{"formula": "amorphous In-Ga-Zn oxide (In:Ga:Zn = 3:2:1)", "case": "Ga atom (bonded to 4 O; 2.51 Å from the defect) at interstitial H (charge -1; as a hydroxyl; nearest metals Ga at 2.3 Å, Ga at 2.5 Å, In at 2.6 Å, In at 3.1 Å and In at 3.2 Å)", "xc": "LAK on r2SCAN geometries", "remark": "such values missed their lab check; a learned potential made the glass; metals trap two of the electrons, and in HSE06 such forms are almost never as stable as charge +1; includes a lasting rearrangement of the glass", "quadrupole coupling C_Q of ⁷¹Ga [MHz]": 18.6}
{"formula": "MgSiO₃ in non-crystalline form", "case": "one triplet O2 molecule, at one cell's bottleneck, in a ring of 1 Mg, 4 Si and 5 O atoms, centred 1.8 Å from the nearest atom of the undisturbed glass, closest contact O to Mg 2.14 Å, at the transition state", "xc": "r2SCAN+rVV10", "remark": "a learned potential made the glass; the search can miss sites where the gas takes an electron or reacts; a lower path may be missing", "harmonic wavenumber of the guest with the glass held still (highest mode) [cm-1]": 1430, "harmonic wavenumber of the guest with the glass held still (2nd highest mode) [cm-1]": 370, "harmonic wavenumber of the guest with the glass held still (3rd highest mode) [cm-1]": 360, "harmonic wavenumber of the guest with the glass held still (4th highest mode) [cm-1]": 330, "harmonic wavenumber of the guest with the glass held still (5th highest mode) [cm-1]": 270}
{"formula": "HfO₂", "sg": "Pca2₁", "case": "nearest-neighbor Y(Hf)–F(O) pair, charge +1, spin 1/2, on the O site with 3 Hf at a mean 2.10 Å, about C1 symmetry, nucleus: O with 3 Hf at 2.04 to 2.28 Å, 2.39 Å from the atom with the most spin", "xc": "HSE", "remark": "the electron may be partly the host's own", "isotropic ¹⁷O hyperfine coupling a [MHz]": -34.3, "axial ¹⁷O hyperfine coupling b (A∥ = a + 2b) [MHz]": -41.0, "quadrupole coupling eQVzz/h of ¹⁷O [MHz]": -4.06, "field-gradient asymmetry η": 0.52, "net spin on the atom (in its Voronoi cell) [electrons]": 0.248, "net s spin on the atom (in its PAW sphere) [electrons]": 0.006}
{"formula": "rocksalt (RS) AlN supercell with substitutional doping of 2.08 Ti per 100 cations and 2.08 C per 100 anions", "case": "zero external stress, random alloy modelled by one Al₄₇TiCN₄₇ SQS", "xc": "HSE06 on r2SCAN+rVV10 geometries", "remark": "not checked against measurements", "highest filled level relative to the wurtzite phase's (aligned at the anions) [eV]": 0.73, "lowest empty level relative to the wurtzite phase's (aligned at the anions) [eV]": -0.69}
{"formula": "alpha-quartz SiO₂", "sg": "P3₂21", "case": "nearest-neighbor Oᵢ–P(Si) pair, μ_tot(q = 0) = 1 μB, μ_tot(q = -1) = 0 μB, q = 0 in a metastable atomic configuration", "xc": "HISS", "remark": "one vibration describes it poorly; such values missed their lab check", "Huang Rhys factor (charge 0, from the geometry of charge -1)": 63, "effective phonon energy (charge 0, along the 0/-1 configuration coordinate) [meV]": 31, "Huang Rhys factor (charge -1, from the geometry of charge 0)": 44, "effective phonon energy (charge -1, along the 0/-1 configuration coordinate) [meV]": 48, "emission width at 0 K (electron capture at charge 0) [eV]": 0.61, "emission width at 0 K (hole capture at charge -1) [eV]": 0.61}
{"formula": "HfI₄(g) + 4 SiH₂Cl₂(g) → HfSi₂(s) + 2 SiI₂(g) + 8 HCl(g)", "xc": "optB88-vdW//rev-vdW-DF2", "remark": "this method missed its lab check, putting depositions too far uphill", "electronic reaction energy [eV]": 9.76, "reaction free energy with each gas at 1 bar (200 °C) [eV]": 6.44, "reaction free energy with each gas at 1 bar (300 °C) [eV]": 5.80, "reaction free energy with each gas at 1 bar (400 °C) [eV]": 5.16}
{"formula": "rs-MgO (16-f.u. supercell, 8 Mg replaced with Cd)", "case": "single stress-free SQS, space group P1, pseudocubic axes a ≤ b ≤ c, single-domain response at 0 K and constant strain", "xc": "r2SCAN+rVV10 with PBEsol's Born charges and ε∞", "remark": "this method missed its lab check; r2SCAN+rVV10 misses the rise in permittivity seen in real (Be,Mg)O films", "lowest principal static permittivity": 19.9, "middle principal static permittivity": 22.7, "highest principal static permittivity": 29.5}
{"formula": "bilayer of GaSe-type GaInS2 (S-Ga-In-S from the bottom) on HfSe2 in AbC BaaB stacking", "case": "anion positions in capital letters, lowest plane first, strained to remove the lattice mismatch", "xc": "optB86b-vdW", "remark": "not checked against measurements", "electrostatic potential step (vacuum above minus below) [mV]": -413.7, "interlayer shear mode of rigid layers [cm-1]": 12.3, "interlayer breathing mode of rigid layers [cm-1]": 27.1}
{"formula": "hydroxylated rutile SnO₂(110) at terminal and bridging OH coverages of 4.7 and 4.7 per nm²", "case": "reaction O-Sn(iPr)(NMe2)2* + H2O → O-Sn(iPr)(NMe2)(OH)* + HNMe2 (co-reactant's ligand exchange; following O-H* + Sn(iPr)(NMe2)3 → O-Sn(iPr)(NMe2)2* + HNMe2; the grafted Sn is bonded to one O of the surface), cell cross-section 1.29 nm² parallel to the surface", "xc": "rev-vdW-DF2//r2SCAN+rVV10", "remark": "not checked against measurements; sensitive to the slab's thickness", "adsorption energy before reaction (negative if bound) [eV]": -0.66}
{"formula": "Cl_i defect in amorphous In-Zn oxide, cation ratio In:Zn = 1:2", "case": "mean of the values at the individual sites", "xc": "HSE06 + transition-state theory with r2SCAN prefactors", "remark": "a learned potential made the glass; not checked against measurements; a lower hop is often missed; one hop doesn't show how mobile it is", "log10 of the lowest-barrier hop's rate per second (charge -1, Cl moves to another place, at 100 °C)": -1.8, "log10 of the lowest-barrier hop's rate per second (charge -1, Cl moves to another place, at 250 °C)": 2.2, "log10 of the lowest-barrier hop's rate per second (charge -1, Cl moves to another place, at 400 °C)": 4.5}
{"formula": "stepped Ag(100) surface with a single Rh adatom at a close-packed step", "xc": "transition-state theory on PBEsol with r2SCAN+rVV10's prefactor", "remark": "the same calculation in r2SCAN+rVV10 missed its lab check on barriers; the adatom is metastable, as it's lower once it enters or rearranges the surface", "rate per path of descending the step by a hop (25 °C) [s⁻¹]": 8.2e-14, "rate per path of descending the step by a hop (100 °C) [s⁻¹]": 1.2e-08, "rate per path of descending the step by a hop (250 °C) [s⁻¹]": 0.0091, "rate per path of descending the step by a hop (400 °C) [s⁻¹]": 17}
{"formula": "TaN", "sg": "P6̄2m", "case": "V_Ta–B complex, most stable of the nonequivalent Ta vacancy sites, B neighboring 2 N", "xc": "r²SCAN", "Bader charge of B [e]": 1.05, "Bader volume of B [Å³]": 6.1}
{"formula": "MgAl₂O₄ in non-crystalline form", "case": "one triplet O2 molecule, in the limiting constriction of one cell, whose centre lies 1.03 Å from the nearest atom of the undistorted network, shortest contact 1.90 Å for O···Al", "xc": "r2SCAN on r2SCAN+rVV10 geometries", "remark": "not checked against measurements; a learned potential made the glass; bonds of the glass change; the search can miss sites where the gas takes an electron or reacts; for the intact gas, which may also react with the glass; the gas reacts beyond the saddle; the barrier is only a lower bound for its path; the gas is partly an ion, which semilocal DFT favours; some of the gas's spin passes to the glass; a lower path may be missing", "barrier to permeation (highest point of the easiest path through the glass, relative to the free gas) [eV]": 3.45, "barrier to diffusion (highest point of the easiest path through the glass, relative to the lowest site) [eV]": 2.50}
{"formula": "BCl3 adsorbed on bare Ge(111), with adatoms and rest atoms (2×2)", "case": "coverage 0.60 per nm², intact", "xc": "r2SCAN+rVV10", "remark": "at best metastable, as a reacted form is lower in r2SCAN+rVV10", "deformation energy of the surface [eV]": 0.27, "deformation energy of the adsorbate [eV]": 1.32, "interaction energy of the deformed adsorbate and surface [eV]": -2.60, "nonlocal dispersion term of the adsorption energy [eV]": -0.32, "zero-point energy change on adsorption [eV]": 0.00, "highest harmonic wavenumber of the adsorbate [cm-1]": 685}
{"formula": "zircon-type HfSiO₄", "case": "nearest-neighbor V(O)–Si(Hf) pair, charge -1, spin 1/2, about C1 symmetry, nucleus: O with 1 Si at 1.60 Å and 1 Hf at 2.06 Å, 2.42 Å from the atom with the most spin", "xc": "DD-PBE0 on HSE06 geometries", "isotropic ¹⁷O hyperfine coupling a [MHz]": -31.6, "axial ¹⁷O hyperfine coupling b (A∥ = a + 2b) [MHz]": -4.97, "quadrupole coupling eQVzz/h of ¹⁷O [MHz]": -3.35, "net spin on the atom (in its Voronoi cell) [electrons]": 0.039}
{"formula": "AlSb:S (F-43m, [S] = 1.1×10²¹ cm⁻³, 6.25% of the Sb sublattice)", "case": "neutral dopants in a periodic supercell, lattice constants fixed at the undoped r2SCAN+rVV10 values, without SOC", "xc": "LAK on r2SCAN geometries", "remark": "not checked against measurements; its carriers are neither clearly free nor bound", "energy of the conduction valley at L relative to the band edge (undoped host) [eV]": 0.216, "energy of the conduction valley at Γ relative to the band edge (undoped host) [eV]": 0.706}
{"formula": "amorphous gallium-zinc oxide (2:1 Ga:Zn)", "case": "Zn atom (neighbours O at 1.93, 1.94, 2.21 and 2.34 Å; H at 1.75 Å; nearest metal Ga at 2.85 Å; 1.75 Å from the defect) at an O vacancy holding two H (charge +1; as H2; the missing O was bonded to 2 Ga and 2 Zn; nearest metals Ga at 2.2 Å, Ga at 2.3 Å, Zn at 2.3 Å, Zn at 2.4 Å and Zn at 3.4 Å)", "xc": "LAK on r2SCAN geometries", "remark": "not checked against measurements; a learned potential made the glass; the isotropic part lacks core polarization; this form is never the stable one in HSE06", "isotropic ⁶⁷Zn hyperfine coupling [MHz]": 177, "principal ⁶⁷Zn hyperfine value (smallest in size) [MHz]": 167, "principal ⁶⁷Zn hyperfine value (middle in size) [MHz]": 172, "principal ⁶⁷Zn hyperfine value (largest in size) [MHz]": 191}
{"formula": "unsupported 5-cation-layer slab model of the (111) surface of cubic fluorite CeO₂ (Fm-3m)", "case": "in-plane lattice: relaxed, reference area: as cut, surfaces: bare", "xc": "r2SCAN+rVV10", "remark": "not checked against measurements", "mean bond length of O bound to 3 cations (at the surface) [Å]": 2.32, "mean Bader charge of O bound to 3 cations (at the surface) [e]": -1.19, "mean bond length of O bound to 4 cations (at the surface) [Å]": 2.33, "mean Bader charge of O bound to 4 cations (at the surface) [e]": -1.18}
{"formula": "a free-standing (010) film of 6 cation layers cut from monoclinic (P21/c) Hf0.5Zr0.5O2", "case": "Hf and Zr in alternate planes, with 1 × (3 O replaced by 2 N) on each face per 27 Å² cell", "xc": "r2SCAN+rVV10", "remark": "not checked against measurements", "effective coordination number in cation layer 2 (counted from the face with the higher vacuum level)": 6.8}
{"formula": "intermediate of the gas-phase oxidative addition Rh(EtCp)(CO) + CH4 → RhH(EtCp)(CH3)(CO)", "case": "spin singlet, original and newly formed bonds coexisting", "xc": "ωB97X-D3(BJ)", "entropy at 298 K and 1 bar relative to the separated reactants [J/(mol K)]": -130.5, "total Hirshfeld charge on the first reactant's atoms [e]": -0.03}
{"formula": "antiferrodistortive TiSrO₃", "case": "Ir(Ti), charge +1, spin 1, about C1 symmetry, nucleus: Ir with 6 O at 1.88 to 1.98 Å, part of the defect and with the most spin", "xc": "r2SCAN on HSE06 geometries", "remark": "some of the distortion may be the host's own", "net spin on the atom (in its Voronoi cell) [electrons]": 1.078}
{"formula": "Cl diffusion along the coincidence interface of Mo(110) with N-terminated wurtzite AlN(000-1)", "case": "6:5 supercell match, relative rotation 19.5°, with the strain (1.4% and -0.6%) applied to AlN", "xc": "RPBE", "remark": "the same calculation in r2SCAN missed its lab check; an idealized interface", "segregation energy from its most stable site in bulk Mo (negative if bound) [eV]": -2.62}
{"formula": "*CH₃C(C)C(CH)CH₃ → *CH₃C(C)C(C)CH₃ + *H on the Al/Ru-terminated RuAl(110) facet", "xc": "RPBE//rev-vdW-DF2", "activation barrier from the adsorbed reactant [eV]": 0.19}
{"formula": "rupture of the Si-O bond between SiF₃ and OAl(OH)₃ in the monoanionic Al silicate cluster by H₃PO₄ in water", "case": "3 additional explicit water molecules, 1 M etchant, associative mechanism", "xc": "r2SCAN-D4/SMD//B3LYP-D4", "remark": "this method missed its lab check; includes the metal's uptake of water; the metal may hold too few waters; forms with a further bridge, which can be much lower, were left out", "Gibbs energy of the fourth transition state relative to the separated reactants (H transfer, 25 °C) [kJ/mol]": -9.9, "Gibbs energy of the fourth intermediate relative to the separated reactants (adduct, 25 °C) [kJ/mol]": -11.3, "Gibbs energy of the fifth transition state relative to the separated reactants (Si-O breaks, 25 °C) [kJ/mol]": 19.9, "Gibbs energy of the product complex relative to the separated reactants (25 °C) [kJ/mol]": -13.4}
{"formula": "CoCl₂(101̄4) with one added CoCl₂ unit", "case": "reaction Co(CH3CN)* + CH3CN(g) → Co(CH3CN)2* at the added Co atom (originally bonded to 4 Cl), simulation cell with a 1.49 nm² cross-section parallel to the surface", "xc": "HSE06-D3(BJ)//r2SCAN+rVV10", "remark": "not checked against measurements", "reaction energy of the ligand's uptake [eV]": -0.76}
{"formula": "O_i near the a-Al₂O₃/a-InGaZn₄O₇ interface", "case": "within amorphous InGaZn₄O₇, 6.4 Å off interface 2, attached to 3 In in charge state q = 0, to 3 In in charge state q = -2", "xc": "HSE", "remark": "one site in one model; its depth differs with its charge", "net spin moment (charge state -2) [μB]": 0.00, "length of the O atom's shortest bond, to In (charge state -2) [Å]": 2.065, "intrinsic atomic orbital (IAO) charge of the O atom (charge state -2) [e]": -0.87}
{"formula": "gaseous AlCl(NMe2)", "case": "name: chloro(dimethylamido)aluminium", "xc": "G0W0@ωB97X-D3(BJ)//ωB97X-D3(BJ)", "remark": "not checked against measurements", "binding energy of occupied level 7 (counted from the highest, with levels of like energy grouped) [eV]": 14.1, "binding energy of occupied level 8 (counted from the highest, with levels of like energy grouped) [eV]": 14.1, "binding energy of occupied level 9 (counted from the highest, with levels of like energy grouped) [eV]": 15.3, "binding energy of occupied level 10 (counted from the highest, with levels of like energy grouped) [eV]": 15.7, "binding energy of occupied level 11 (counted from the highest, with levels of like energy grouped) [eV]": 16.4, "binding energy of occupied level 12 (counted from the highest, with levels of like energy grouped) [eV]": 20.5}
{"formula": "gaseous Sc(tBu)Cl2", "case": "name: (tert-butyl)dichloroscandium", "xc": "B2GP-PLYP-D3(BJ)//ωB97X-D3(BJ)", "remark": "not checked against measurements", "vertical ionization energy [eV]": 8.35, "adiabatic ionization energy (the cation is rearranged) [eV]": 7.61, "vertical electron affinity [eV]": 0.62, "adiabatic electron affinity [eV]": 1.12, "anion vertical detachment energy [eV]": 1.51}
{"formula": "the reaction Pt(CH3)2(CO)* → Pt(CH3)(CO)* + CH3* on Pt(111)", "xc": "harmonic transition-state theory on optB88-vdW//rev-vdW-DF2", "remark": "the same calculation in rev-vdW-DF2 missed its lab check on barriers", "log10 of the forward rate constant in s⁻¹ (200 °C)": 7.2, "log10 of the forward rate constant in s⁻¹ (300 °C)": 8.2, "log10 of the forward rate constant in s⁻¹ (400 °C)": 8.8, "log10 of the backward rate constant in s⁻¹ (300 °C, per site at unit coverages)": 5.1}
{"formula": "amorphous In-Ga-Zn oxide (In:Ga:Zn = 1:1:2)", "case": "20 non-hydroxyl O atoms (those within 4 Å of the defect) at an O vacancy holding two H (charge +2; as one H on metal and a hydroxyl; the missing O was bonded to 2 In and 2 Zn; nearest metals Zn at 1.9 Å, In at 2.2 Å, In at 2.5 Å, Zn at 2.6 Å and Ga at 3.3 Å)", "xc": "r²SCAN", "remark": "not checked against measurements; a learned potential made the glass; without the cell's charged background, about 0.2 eV higher per unit of positive charge", "mean initial-state O 1s binding-energy shift (relative to the same atoms without the defect) [eV]": 0.18}
{"formula": "RhCp(CO)2 adsorbed on Rh(100)", "xc": "RPBE//rev-vdW-DF2", "remark": "the same calculation in rev-vdW-DF2 missed its lab check; an adsorbate's ring lies on the surface, and has nearly left its metal", "adsorption energy (negative if bound) [eV]": -1.67, "formation energy (against Rh(s), CH4(g), H2O(g) and H2(g)) [eV]": 8.92}
{"formula": "the reaction MoI4* + H* → MoI3* + HI* on Si-terminated Mo3Si(110) precovered with 14.8 H per nm²", "case": "1.35 nm² cell", "xc": "harmonic transition-state theory on optB88-vdW//rev-vdW-DF2", "remark": "the same calculation in rev-vdW-DF2 missed its lab check on clean surfaces' barriers; the layer rearranges into a higher form than its reference, and a lower one may exist; an adsorbed state may be short-lived; the barrier may be far too high, as the path may not begin at the reactant's lowest pose; only an estimate, as no saddle converged; may be too fast, as any rise to the separated fragments isn't counted", "log10 of the forward rate constant in s⁻¹ (200 °C, per site at unit coverages)": -12.2, "log10 of the forward rate constant in s⁻¹ (300 °C, per site at unit coverages)": -7.6, "log10 of the forward rate constant in s⁻¹ (400 °C, per site at unit coverages)": -4.4}